Simulation summary

Within r2SCAN+rVV10, Pb2(C2O4)Cl2 (C2/m) is found to have a net magnetization of 0.00 μ_B/atom.
Within r²SCAN, Cs2AgRhI6 (Fm-3m) is found to have a net magnetization of 0.00 μ_B/atom.